| Crystal | Symmetry | System | Method | Remark | Energy of substitution [eV] |
|---|---|---|---|---|---|
| chalcopyrite InGaSb$_2$ | - | point defect $\mathrm{Zn_{In}}$, site fraction 1/8 | r2SCAN+rVV10 | - | 0.5 |
| Cu$_2$SnS$_3$ | #9 | point defect $\mathrm{Bi_{S}}$ (site 3 of 3), site fraction 1/18 | DFT-PBEsol | doubtful: it includes the strain energy of another functional's geometry | 1.9 |
| VMoMn$_4$ | #216 | point defect $\mathrm{Co_{Mn}}$, site fraction 1/16 | DFT (r2SCAN) | - | -0.1 |
| Zr$_3$N$_4$ | #166 | point defect $\mathrm{O_{N}}$ (3-fold site), site fraction 1/28 | hybrid DFT (HSE06) | doubtful: it includes the strain energy of another functional's geometry | -1.7 |
| KBa$_4$Bi$_3$O | #69 | point defect $\mathrm{Eu_{Ba}}$, site fraction 1/16 | MACE-MPA-0 (machine-learned potential) | - | 0.1 |
| Bi$_3$SbSe$_3$Te$_3$ | #8 | point defect $\mathrm{Hf_{Bi}}$ (site 2 of 3), site fraction 1/9 | PET-OMat-S+D3(BJ) (machine-learned potential) | - | -1.8 |
| BaZnAl3 | I4mm | Sn substituting for Al (5-fold site), 1 in 15 | r2SCAN+SOC | doubtful: it includes the strain energy of another functional's geometry | -0.5 |
| Ba$_2$SrPd$_4$Bi$_3$ | #21 | point defect $\mathrm{Cd_{Bi}}$ (5-fold site), site fraction 1/9 | hybrid DFT (HSE06) | - | 0.6 |
| C15 NbCo2 | Fd-3m | Mg substituting for Nb, 1 in 8 | PET-OMat-S (machine-learned potential) | - | 0.3 |
| Pb$_3$CdTe$_4$ | #65 | point defect $\mathrm{Ag_{Pb}}$ (site 2 of 2), site fraction 1/12 | DFT-PBEsol | - | 1.3 |
| SrMgAlSn2 | I-4m2 | Bi substituting for Sn, 1 in 10 | rVV10 | doubtful: it includes the strain energy of another functional's geometry | 0.0 |
| triclinic CuWO$_4$ | #2 | point defect $\mathrm{Sc_{W}}$, site fraction 1/4 | hybrid DFT (HSE06) | not the ground state | 3.3 |
| Ti$_{12}$NiAl$_3$ | #123 | point defect $\mathrm{Cd_{Al}}$ (site 2 of 2), site fraction 1/6 | optB88-vdW | doubtful: it includes the strain energy of another functional's geometry | 1.0 |
| Cs$_2$NbOCl$_5$ | #107 | point defect $\mathrm{Br_{Cl}}$ (site 1 of 2), site fraction 1/20 | DFT-PBEsol | - | 0.4 |
| MgHfZrZn | P4mm | Ta substituting for Hf, 1 in 8 | PET-MAD-S 1.6 (machine-learned potential) | - | 0.4 |
| CdHgZnTe$_3$ | #156 | point defect $\mathrm{Ga_{Zn}}$ (site 2 of 2), site fraction 1/8 | DFT-PBEsol | - | 0.6 |
| In$_3$Al$_3$P$_5$As | #1 | point defect $\mathrm{Cd_{In}}$ (site 2 of 3), site fraction 1/6 | PET-OMat-S (machine-learned potential) | - | 0.8 |
| CsCaI$_3$ | #63 | point defect $\mathrm{Se_{I}}$ (5-fold site), site fraction 1/18 | DFT-PBEsol | - | 2.2 |
| RbSn2Br5 | Fmmm | K substituting for Rb, 1 in 4 | PET-OMat-S (machine-learned potential) | - | 0.1 |
| Sc$_2$ZnAl$_2$ | #127 | point defect $\mathrm{Sn_{Al}}$, site fraction 1/16 | DFT (LDA) | doubtful: it includes the strain energy of another functional's geometry | -0.2 |
| Y$_4$InSe$_3$ | #139 | point defect $\mathrm{S_{Se}}$ (site 2 of 2), site fraction 1/15 | PET-MAD-S 1.6 (machine-learned potential) | - | -0.3 |
| Zn$_{15}$In | #187 | point defect $\mathrm{Sn_{Zn}}$ (site 3 of 5), site fraction 1/45 | DFT (r2SCAN) | doubtful | 1.1 |
| Zr$_2$NbRh | #123 | point defect $\mathrm{Pd_{Rh}}$, site fraction 1/8 | PET-OMat-S (machine-learned potential) | - | 0.2 |
| NaBa$_3$Ta$_2$O$_9$ | #164 | point defect $\mathrm{S_{O}}$ (next to 2 Ta), site fraction 1/18 | DFT (r2SCAN) | doubtful | 2.7 |